Computed values

When KScRu2O6 (P4/mmm) (at 3 GPa) is calculated with PBEsol, the density of states within about 0.2 eV of the Fermi energy is 0.577 states/eV per atom.

When CuNi3Sn3 (#8) is calculated with HSE06, the density of states within about 0.2 eV of the Fermi energy is 0.341 states/eV per atom.

We ran WC on SrMn3O4 (Cmmm) and found that its density of states within about 0.2 eV of the Fermi energy is 0.446 states/eV per atom, its spin polarization around the Fermi energy is -48.76 % and its maximum local spin moment is 3.826 μB.

We ran r²SCAN on TiCu6Al (#25) and found that its density of states within about 0.2 eV of the Fermi energy is 0.423 states/eV per atom.

We ran HISS on Pt2Cu2Mn (#166) (with the lattice vectors of Pt2Cu2Al) and found that its density of states within about 0.2 eV of the Fermi energy is 0.444 states/eV per atom, its spin polarization around the Fermi energy is -27.50 % and its maximum local spin moment is 4.254 μB.

When NiCu3Al (#107) (at 7.5 GPa) is calculated with r²SCAN, the density of states within about 0.2 eV of the Fermi energy is 0.403 states/eV per atom.

We ran HSE06 on HfWS2Se2 (P-3m1) and found that its density of states within about 0.2 eV of the Fermi energy is 0.218 states/eV per atom.

We ran r2SCAN+D3(BJ) on Sc4Bi2SeS (#119) and found that its density of states within about 0.2 eV of the Fermi energy is 0.503 states/eV per atom.

We ran HSE06 on CoAg2Cu2 (#139) (+2% (001) biaxial strain, out-of-plane dimension fixed) and found that its density of states within about 0.2 eV of the Fermi energy is 0.238 states/eV per atom, its spin polarization around the Fermi energy is -6.24 % and its maximum local spin moment is 1.902 μB.

When Mn2NiGe (#123) is calculated with PBEsol, the density of states within about 0.2 eV of the Fermi energy is 0.912 states/eV per atom, the mean carrier speed at the Fermi energy is 2.026 10⁵ m/s, the spin polarization around the Fermi energy is 0.92 %, the polycrystalline shear modulus in the Voigt-Reuss-Hill approximation is 89.06 GPa, the Hill Young's modulus E_H is 227.9 GPa and the elastic stiffness coefficient c11 is 235.1 GPa.

When ScC2 (#12) is calculated with r²SCAN, the density of states within about 0.2 eV of the Fermi energy is 0.090 states/eV per atom, the polycrystalline shear modulus in the Voigt-Reuss-Hill approximation is 67.93 GPa, the Hill Young's modulus E_H is 173.1 GPa, the Poisson's ratio ν_H in the Hill approximation is 0.274, the longitudinal sound velocity v_l (polycrystalline) is 7.978 km s⁻¹ and the polycrystalline transverse sound velocity is 4.451 km s⁻¹.

We ran AM05 on Al4NP2Sb (#156) (with the lattice vectors of Ga4NP2Sb) and found that its density of states within about 0.2 eV of the Fermi energy is 0.108 states/eV per atom.

We ran PBEsol+SOC on Mn2CoS2O4 (#8) (-1.6% [010] uniaxial strain) and found that its density of states within about 0.2 eV of the Fermi energy is 0.380 states/eV per atom, its maximum local spin moment is 2.764 μB and its maximum absolute local orbital moment is 0.018 μB.

When RuO2 (P42/mnm) is calculated with TASK, the density of states within about 0.2 eV of the Fermi energy is 0.518 states/eV per atom.

We ran optB86b-vdW on Nb2SiC (#194) (with the lattice vectors of Nb2AlC) and found that its density of states within about 0.2 eV of the Fermi energy is 0.561 states/eV per atom.

When CuN2 (R-3m) is calculated with r2SCAN+D3(BJ), the density of states within about 0.2 eV of the Fermi energy is 0.309 states/eV per atom and the mean carrier speed at the Fermi energy is 6.887 10⁵ m/s.